DFT results

Within DFT (r2SCAN), neutral V_Pt in rhombohedral CuGa3Pt2 (R-3c, no. 167) (simulation box of 24 atoms) is found to have a DOS within ~0.4 eV of EF of 0.353 states/eV per atom.
Neutral V_Si in tetragonal Al3La2SiZn4 (P-4m2, no. 115) (simulation box of 40 atoms) was studied in DFT-PBEsol, where its DOS within ~0.4 eV of EF equals 0.325 states/eV per atom.